First-principles data

Compound	Space group	Case	Method	Result
Mn2PBr	No. 8	-1% [100] uniaxial strain	DFT (PBE)	lattice parameter along the a axis 6.726 Å; b-axis length 3.640 Å; unit-cell parameter c 6.497 Å; volumetric mass density 4.624 g cm⁻³; mean nearest-neighbor separation 2.392 Å; distance from phosphorus to the closest atom in its first coordination shell 2.321 Å
CoCrS2Br2	-	sheet	DFT (PBEsol)	lattice parameter along the a axis 3.411 Å; b-axis length 4.510 Å; mean nearest-neighbor separation 2.320 Å; thickness d from the bottommost to the topmost atom 5.491 Å